Calculated properties

The removal of one surface atom as ZnCl2(g) on initially bare a-InGaZnO₄ after replacement of 3.4 O/nm² with Cl (2 Cl per O replaced) (1.16 nm² cell) was studied in rev-vdW-DF2//r²SCAN+rVV10 (remark: not checked against measurements; a rebuilt layer, which a real surface needn't reach; an upper bound; one patch of a glass that a learned potential made), where its energy of removal at the most favourable site found, using surface ligands where any are needed equals 2.16 eV.
The removal of one surface atom as AlCl3(g) on AlN(0001), with NH2 on three in four of the top Al atoms and NH3 on the rest, after replacing 3.0 NH2 per nm² by Cl (1.00 nm² cell) was studied in rev-vdW-DF2//r²SCAN+rVV10 (remark: not checked against measurements; an upper bound; the polar slab has an unscreened field), where its energy of removal at the most favourable site found, using surface ligands where any are needed equals 7.29 eV.